Computed values

| Compound | Case | Method | Remark | Result |
|---|---|---|---|---|
| c-[CCCH2CH2CH(O)CCHCH2]* → CCHCH2CCCH2CH2CHO* on Ir(211) | - | harmonic transition-state theory on r2SCAN+rVV10//rev-vdW-DF2 | the same calculation in rev-vdW-DF2 missed its lab check on barriers | log10 of the forward rate constant in s⁻¹ (200 °C) 5.0; log10 of the forward rate constant in s⁻¹ (300 °C) 6.6; log10 of the forward rate constant in s⁻¹ (400 °C) 7.7; log10 of the backward rate constant in s⁻¹ (300 °C) -0.6 |
| IrF5* ⟶ IrF4* + F* at the Si-terminated (011) facet of IrSi (lattice constants b < a < c) | - | harmonic transition-state theory on optB88-vdW//rev-vdW-DF2 | the same calculation in rev-vdW-DF2 missed its lab check on barriers | log10 of the forward rate constant in s⁻¹ (200 °C) 11.3; log10 of the forward rate constant in s⁻¹ (300 °C) 11.6; log10 of the forward rate constant in s⁻¹ (400 °C) 11.8; log10 of the backward rate constant in s⁻¹ (300 °C, per site at unit coverages) -5.8 |
| decomposition of adsorbed AlH2(hfac) to adsorbed AlH2 and adsorbed hfac on Rh(111) | hfac: hexafluoroacetylacetonate | harmonic transition-state theory on r2SCAN+rVV10//rev-vdW-DF2 | the same calculation in rev-vdW-DF2 missed its lab check on barriers; only an estimate, as no saddle converged; the slab's lower magnetic state isn't used | log10 of the forward rate constant in s⁻¹ (200 °C) -0.4; log10 of the forward rate constant in s⁻¹ (300 °C) 2.0; log10 of the forward rate constant in s⁻¹ (400 °C) 3.6; log10 of the reaction probability per collision from the gas (300 °C) 0.0 |
| CH3NH(ads) → CH2NH(ads) + H(ads) on hexagonal MoSi2(10-11) (Si termination) | - | harmonic transition-state theory on RPBE//rev-vdW-DF2 | - | log10 of the forward rate constant in s⁻¹ (200 °C) -2.4; log10 of the forward rate constant in s⁻¹ (300 °C) 0.2; log10 of the forward rate constant in s⁻¹ (400 °C) 2.1; log10 of the backward rate constant in s⁻¹ (300 °C, per site at unit coverages) 2.4 |
| elementary step MoO2Br* + * → MoOBr* + O* on Mo(321) | - | harmonic transition-state theory on optB88-vdW//rev-vdW-DF2 | the same calculation in rev-vdW-DF2 missed its lab check on barriers; no saddle was found on the path | log10 of the forward rate constant in s⁻¹ (200 °C) 7.5; log10 of the forward rate constant in s⁻¹ (300 °C) 8.6; log10 of the forward rate constant in s⁻¹ (400 °C) 9.4; log10 of the backward rate constant in s⁻¹ (300 °C, per site at unit coverages) 5.3 |
| elementary step CH3C(CH)OH* + * → CH2C(CH)OH* + H* on Ru(10-15) | - | harmonic transition-state theory on rev-vdW-DF2 | this method missed its lab check on barriers | log10 of the forward rate constant in s⁻¹ (200 °C) 9.1; log10 of the forward rate constant in s⁻¹ (300 °C) 9.8; log10 of the forward rate constant in s⁻¹ (400 °C) 10.2; log10 of the backward rate constant in s⁻¹ (300 °C, per site at unit coverages) 6.0 |
| SiClI2* → SiClI* + I* on the Si/Ti-terminated C54-TiSi2(131) surface (lattice parameters a < b < c) | - | harmonic transition-state theory on rev-vdW-DF2 | this method missed its lab check on barriers | log10 of the forward rate constant in s⁻¹ (200 °C) 12.1; log10 of the forward rate constant in s⁻¹ (300 °C) 12.2; log10 of the forward rate constant in s⁻¹ (400 °C) 12.2; log10 of the backward rate constant in s⁻¹ (300 °C, per site at unit coverages) 2.9 |
| elementary step CH3CHCH2* + * → CH3CHCH* + H* on Ni(111) | - | harmonic transition-state theory on RPBE//rev-vdW-DF2 | - | log10 of the forward rate constant in s⁻¹ (200 °C) 8.0; log10 of the forward rate constant in s⁻¹ (300 °C) 8.9; log10 of the forward rate constant in s⁻¹ (400 °C) 9.6; log10 of the backward rate constant in s⁻¹ (300 °C, per site at unit coverages) 8.0; log10 of the reaction probability per collision from the gas (300 °C) -8.2 |
| reaction Mo(N(CH3)2)(NH3)* → Mo(N(CH3)2)(NH2)* + H* on Mo/N-terminated β-Mo2N(001) | - | harmonic transition-state theory on RPBE//rev-vdW-DF2 | - | log10 of the forward rate constant in s⁻¹ (200 °C) 5.2; log10 of the forward rate constant in s⁻¹ (300 °C) 6.4; log10 of the forward rate constant in s⁻¹ (400 °C) 7.3; log10 of the backward rate constant in s⁻¹ (300 °C, per site at unit coverages) -1.7 |
| Al(CH3)2Cl(ads) → Al(CH3)2(ads) + Cl(ads) on NiAl(110) with mixed Al/Ni termination | - | harmonic transition-state theory on r2SCAN+rVV10//rev-vdW-DF2 | the same calculation in rev-vdW-DF2 missed its lab check on barriers; the saddle has no imaginary mode on a rigid slab | log10 of the forward rate constant in s⁻¹ (200 °C) 11.8; log10 of the forward rate constant in s⁻¹ (300 °C) 12.0; log10 of the forward rate constant in s⁻¹ (400 °C) 12.2; log10 of the backward rate constant in s⁻¹ (300 °C, per site at unit coverages) 11.5; log10 of the reaction probability per collision from the gas (300 °C) 0.0 |
| the reaction SiI2* → SiI* + I* on Si-terminated MnP-type RhSi(011) (axes b < a < c) | - | harmonic transition-state theory on RPBE//rev-vdW-DF2 | - | log10 of the forward rate constant in s⁻¹ (200 °C) 10.7; log10 of the forward rate constant in s⁻¹ (300 °C) 11.0; log10 of the forward rate constant in s⁻¹ (400 °C) 11.2; log10 of the backward rate constant in s⁻¹ (300 °C, per site at unit coverages) 9.9; log10 of the reaction probability per collision from the gas (300 °C) 0.0 |
| scission of CH3N(CH2)CHCN(CH2)CH3* into CH3N(CH2)CCHN(CH2)CH2* and H* on the (100) face of the δ phase of Ni2Si terminated by Ni (axes b < a < c) | - | harmonic transition-state theory on optB88-vdW//rev-vdW-DF2 | the same calculation in rev-vdW-DF2 missed its lab check on barriers; the barrier may be too low, as DFT didn't follow the whole path | log10 of the forward rate constant in s⁻¹ (200 °C) 2.8; log10 of the forward rate constant in s⁻¹ (300 °C) 4.4; log10 of the forward rate constant in s⁻¹ (400 °C) 5.6; log10 of the backward rate constant in s⁻¹ (300 °C, per site at unit coverages) 7.1 |